Calculated properties

## rhombohedral Ti$_4$C$_3$ (titanium carbide) [R3m, #160], uniaxial [0001] strain of -1%
MACE-MPA-0 (machine-learned potential) results
average volume per atom: 12 A^3/atom

## NbHfGa6 [C2/m]
GGA-PBE results
average volume per atom: 17 A^3/atom